Simulation summary

Compound & System & Method & Remark & Result \\
\hline
amorphous Ga-Zn-O with Ga:Zn = 1:1 & Zn atom (bonded to 5 O; 3.28 Å from the defect) at interstitial H (charge -1; as H on metal; nearest metals Ga at 1.6 Å, Ga at 2.5 Å, Zn at 2.7 Å, Ga at 2.8 Å and Zn at 3.0 Å) & LAK on r2SCAN geometries & such values missed their lab check; a learned potential made the glass; usually not the lowest form at this charge; includes a lasting rearrangement of the glass & quadrupole coupling C_Q of ⁶⁷Zn 30.9 MHz \\
Si-N cleavage reaction in the SiN_x wet etch by aqueous H3PO4 (model cluster Si(NH2)2(OH)-NHSiH3) & with 1 more explicit water and 1 M etchant, adduct-forming associative path & r2SCAN-D4/SMD//B3LYP-D4 & this method missed its lab check; the change with temperature is unreliable; probably overstates the barrier, as another protonated group would leave first; ωB97M-V's Si-N barriers are far below those from measured etch rates & log10 of the Eyring rate per bond in s⁻¹ (80 °C, 1 mol/L of etchant) 7.9; log10 of the Eyring rate per bond in s⁻¹ (160 °C, 1 mol/L of etchant) 8.7 \\
interstitial Ge defect in the near-interface region of a HfO2/SiO2/Si0.75Ge0.25(001) stack with the Si0.75Ge0.25 strained to match Si & 7.0 Å into the Si0.75Ge0.25 from interface 4, the lower (001) face of Si0.75Ge0.25 against SiO2, bonded to 2 Ge + 4 Si at charge +2, bonded to 3 Si at charge -2 & HSE06 & one site in one model; this method missed its lab check & vertical level above valence band of Si0.75Ge0.25 (charge 0 to -1) 0.99 eV; relaxation energy after the vertical transition (charge 0 to -1) 0.10 eV; vertical level above valence band of Si0.75Ge0.25 (charge -1 to 0) 0.78 eV; relaxation energy after the vertical transition (charge -1 to 0) 0.11 eV; mass-weighted displacement ΔQ between the charge states (0/-1) 2.6 amu^½ Å \\
F atom transfer from adsorbed AlF2 to the Al-terminated Ni2Al3(10-11) surface, leaving AlF* & - & rev-vdW-DF2 & - & Al-F distance in the transition state (breaking bond) 3.16 Å; magnitude of the transition state's imaginary frequency (rigid slab) 64 cm-1; zero-point correction to the forward barrier -0.01 eV \\